DFT results

Crystal; Symmetry; System; Functional; Result
MoCo2Ni; P4/mmm; -; r2SCAN; "C33 404.2 GPa; C44 159.4 GPa; ν (Hill average) 0.297; longitudinal wave velocity of the polycrystalline aggregate 6.691 km/s; transverse acoustic velocity vT in polycrystalline form 3.597 km/s; Debye temperature from elastic constants 531.9 K"
NbZr2Hf2S10; No. 156; under 0.5 GPa; r²SCAN+D3(BJ); volume per atom 21 Å³/atom